When the reaction Ru(C2H5)Cp(CO)2* → Ru(C2H5)Cp(CO)* + CO* on Ru(10-15) is calculated with rev-vdW-DF2 (remark: this method missed its lab check), the energy barrier for the surface reaction from the adsorbed initial state is 0.30 eV and the TS energy vs. gas-phase reactant is -3.19 eV.
When O–Si bond cleavage in adsorbed SiO on Mo(110), leaving O* and Si* is calculated with RPBE//rev-vdW-DF2, the energy barrier for the surface reaction from the adsorbed initial state is 0.13 eV and the TS energy vs. gas-phase reactant is -2.57 eV.